Computed values

Crystal  Symmetry  Case  Method  Remark  Result
HfO2 (amorphous, 6.7 surface OH per nm²)  -  N atom (bonded to 3 C, and to Hf of the surface) of intact adsorbed NMe3, adsorption density 0.84 nm⁻²  r²SCAN ΔSCF on r²SCAN+rVV10 geometries  not checked against measurements; one small patch, and a learned potential made the glass  core-level N 1s binding-energy shift (relative to N bonded to 3 C in gaseous NMe3) -0.10 eV; initial-state part of the N 1s shift (relative to N bonded to 3 C in gaseous NMe3) 1.39 eV; final-state (screening) part of the N 1s shift (relative to N bonded to 3 C in gaseous NMe3) -1.49 eV
clean (10-10) surface of AlN  -  N atom (bonded to 2 C and Si, and to Al of the surface; one of 2 alike) of intact adsorbed SiH(NMe2)3, adsorption density 1.08 nm⁻²  PBEsol ΔSCF on r²SCAN+rVV10 geometries  not checked against measurements; at best metastable, as a reacted form is lower  core-level N 1s binding-energy shift (relative to N bonded to 2 C and Si in gaseous SiH(NMe2)3) 1.58 eV
beta-Si3N4  -  Mg–H defect pair (Mg_Si–H_i), charge -1, atom: N with 2 Si at 1.65 Å and 1 Mg at 1.91 Å, 1.9 Å from the defect  PBEsol ΔSCF on r²SCAN geometries  such values missed their lab check  core-level N 1s binding-energy shift (relative to the same site in the perfect crystal) -2.09 eV; core-level N 1s binding-energy shift (relative to the mean over N's sites in the perfect crystal) -1.99 eV
a-SiO2 (4.1 F/nm²)  -  N atom (bonded to 2 C, and to Si of the surface) of intact adsorbed pyridine, adsorption density 0.69 nm⁻²  HSE06 ΔSCF on r²SCAN+rVV10 geometries  not checked against measurements; one small patch, and a learned potential made the glass; the surface is metastable, as it has a lower form  core-level N 1s binding-energy shift (relative to N bonded to 2 C in gaseous pyridine) 1.65 eV
clean (111) surface of rhodium  -  N atom (bonded to 2 H and C, and to Rh of the surface) of intact adsorbed MeNH2, adsorption density 1.01 nm⁻²  RPBE ΔSCF on r²SCAN+rVV10 geometries  not checked against measurements  core-level N 1s binding-energy shift (relative to N bonded to 2 H and C in gaseous MeNH2, after adding the adsorbate-free surface's work function) -0.21 eV
Si2N2O  Cmc21  O on N's site next to a vacancy of Si, charge -1, atom: N with 1 N at 1.57 Å and 2 Si at 1.74 to 1.80 Å, 1.2 Å from the defect  r²SCAN ΔSCF  such values missed their lab check  core-level N 1s binding-energy shift (relative to the perfect crystal) 0.03 eV; initial-state part of the N 1s shift (relative to the perfect crystal) 0.38 eV; final-state (screening) part of the N 1s shift (relative to the perfect crystal) -0.35 eV
Ru(0001), with a quarter layer of O in hcp hollows (2×2)  -  N atom (bonded to 2 C and Sn; one of 2 alike) of intact adsorbed Sn(NMe2)4, coverage 0.99 per nm²  RPBE ΔSCF on r²SCAN+rVV10 geometries  not checked against measurements; at best metastable, as a reacted form is lower; a bond of the surface opens  core-level N 1s binding-energy shift (relative to N bonded to 2 C and Sn in gaseous Sn(NMe2)4, after adding the adsorbate-free surface's work function) -1.18 eV
bare non-crystalline InGaZnO4  -  N atom (bonded to 2 C and Si, and to Zn of the surface; one of 2 alike) of intact adsorbed SiMe2(NMe2)2, adsorption density 0.86 nm⁻²  PBEsol ΔSCF on r²SCAN+rVV10 geometries  not checked against measurements; one small patch, and a learned potential made the glass  core-level N 1s binding-energy shift (relative to N bonded to 2 C and Si in gaseous SiMe2(NMe2)2) 2.05 eV
polar-oriented Al0.25Ga0.75N with Si3N4 overlayers  -  N atom (bonded to 2 Al at 1.89 to 1.92 Å and 2 Ga at 1.94 to 1.96 Å; 1.9 Å from the defect's centre; 1.3 Å into the Al0.25Ga0.75N from the interface at the metal face (0001) of Al0.25Ga0.75N) at an Al dangling bond (backed by three N) (charge 0; spin moment 1 μB; 0.7 Å into the Al0.25Ga0.75N from the interface at the metal face (0001) of Al0.25Ga0.75N) in a stack  HSE06 ΔSCF  atoms' shifts narrowly missed their lab check; one small model of the interface; the mean of any spin-split line  core-level N 1s binding-energy shift (relative to the same atom without the defect) -0.03 eV
Si(100)-(2×1):Cl with Cl–Si–Si–Cl dimers  -  N atom (in N2, which has no bond to the surface; bonded to N; one of 2 alike) of reacted N2O (split into N2 (with no bond to the surface) and O (on Si)), adsorption density 0.85 nm⁻²  PBEsol ΔSCF on r²SCAN+rVV10 geometries  not checked against measurements; other products may be lower; less sure, as electrons probably drifted into a level that the hole pulls down; a charge-transfer final state, so the main line may lie higher  core-level N 1s binding-energy shift (relative to N bonded to N in gaseous N2O) -1.70 eV
uncovered (111) face of CoSi2 with a terminal silicon–cobalt–silicon trilayer  -  N atom (in C4H12NSi; bonded to 2 C and Si, and to Si of the surface) of reacted SiH3(NEt2) (split into C4H12NSi (on Co and Si) and H (on Co and Si)), adsorption density 0.91 nm⁻²  RPBE ΔSCF on r²SCAN+rVV10 geometries  not checked against measurements; other products may be lower  core-level N 1s binding-energy shift (relative to N bonded to 2 C and Si in gaseous SiH3(NEt2), after adding the adsorbate-free surface's work function) 0.25 eV
Al2O3 (amorphous, 7.2 surface OH per nm²)  -  N atom (bonded to 2 C and Al; one of 2 alike) of intact adsorbed Al(NMe2)3, adsorption density 0.90 nm⁻²  HSE06 ΔSCF on r²SCAN+rVV10 geometries  not checked against measurements; one small patch, and a learned potential made the glass; the surface is metastable, as it has a lower form; at best metastable, as a reacted form is lower; a bond of the surface opens  core-level N 1s binding-energy shift (relative to N bonded to 2 C and Al in gaseous Al(NMe2)3) -0.70 eV